Computed values

According to hybrid DFT (HSE06), PuFePbO6 (P-31c) has a sizes of the largest moments within atomic spheres (Fe) of 4.00 μB, a sizes of the largest moments within atomic spheres (Pu) of 1.34 μB and a sizes of the largest moments within atomic spheres (O) of 0.19 μB.
According to hybrid DFT (HSE06), MoNaK2O4 (I-4) has a sizes of the largest moments within atomic spheres (Mo) of 0.39 μB.
According to hybrid DFT (HSE06), WRb2Br6 (C2/m) has a sizes of the largest moments within atomic spheres (W) of 1.33 μB.
According to hybrid DFT (HSE06), MgRhF6 (P312) has a sizes of the largest moments within atomic spheres (Rh) of 0.62 μB.